DFT results

Calculations on orthorhombic Ag4Ba3 (Immm, #71) with r2SCAN+rVV10 yield a Wulff-averaged surface energy of 0.54 J/m², a surface area fraction of the dominant form on the equilibrium crystal shape of 41 %, an equilibrium crystal shape (ECS) flatness of 1.44, an elongation of the equilibrium crystal habit of 1.05, an equilibrium morphology sphericity of 0.90 and a formation energy of a 5-nanometer particle of -0.089 eV atom⁻¹.

With r2SCAN, we obtain for tetragonal Fe11YGe (P4/nmm, #129) a Wulff-averaged surface energy of 1.39 J/m², a surface area fraction of the dominant form on the equilibrium crystal shape of 53 %, an equilibrium crystal shape (ECS) flatness of 2.29, an elongation of the equilibrium crystal habit of 1 and a formation energy of a 5-nanometer particle of 0.066 eV atom⁻¹.

With r2SCAN+rVV10, we obtain for monoclinic CuCs3Si2Te2S4 (C2/c, #15) a Wulff-averaged surface energy of 0.22 J/m², a surface area fraction of the dominant form on the equilibrium crystal shape of 35 %, an equilibrium crystal shape (ECS) flatness of 1.29, an elongation of the equilibrium crystal habit of 1.7, an equilibrium morphology sphericity of 0.85 and a formation energy of a 5-nanometer particle of -0.874 eV atom⁻¹.

Calculations on TaSe2 (P-3) with r2SCAN+rVV10 yield a Wulff-averaged surface energy of 0.37 J/m², a surface area fraction of the dominant form on the equilibrium crystal shape of 56 %, an equilibrium crystal shape (ECS) flatness of 3.27, an elongation of the equilibrium crystal habit of 1, an equilibrium morphology sphericity of 0.74 and a formation energy of a 5-nanometer particle of -0.846 eV atom⁻¹.

With r2SCAN+D4, we obtain for ScSb4Te2 (R-3m) a Wulff-averaged surface energy of 0.38 J/m², a surface area fraction of the dominant form on the equilibrium crystal shape of 53 %, an equilibrium crystal shape (ECS) flatness of 1.6, an elongation of the equilibrium crystal habit of 1, an equilibrium morphology sphericity of 0.85 and a formation energy of a 5-nanometer particle of -0.400 eV atom⁻¹.

Calculations on A15 Ta3Ge (Pm-3n) with PBEsol yield a Wulff-averaged surface energy of 2.18 J/m², an equilibrium crystal shape (ECS) flatness of 1, an elongation of the equilibrium crystal habit of 1, an equilibrium morphology sphericity of 0.96 and a formation energy of a 5-nanometer particle of 0.082 eV atom⁻¹.

Calculations on Sr2Y2(CN2)5 (C2/m) with r2SCAN yield a Wulff-averaged surface energy of 0.53 J/m², a surface area fraction of the dominant form on the equilibrium crystal shape of 32 %, an equilibrium crystal shape (ECS) flatness of 1.03, an elongation of the equilibrium crystal habit of 1.57, an equilibrium morphology sphericity of 0.84 and a formation energy of a 5-nanometer particle of -0.870 eV atom⁻¹.

Calculations on tetragonal Hg2Nd2Ba2H (I-4, #82) (face: (0 0 1)) with r2SCAN+rVV10 (remark: with most of the surface rearranged) yield a Wulff-averaged surface energy of 0.60 J/m², a surface area fraction of the dominant form on the equilibrium crystal shape of 41 %, an equilibrium crystal shape (ECS) flatness of 1.77, an elongation of the equilibrium crystal habit of 1, an equilibrium morphology sphericity of 0.87 and a formation energy of a 5-nanometer particle of -0.321 eV atom⁻¹.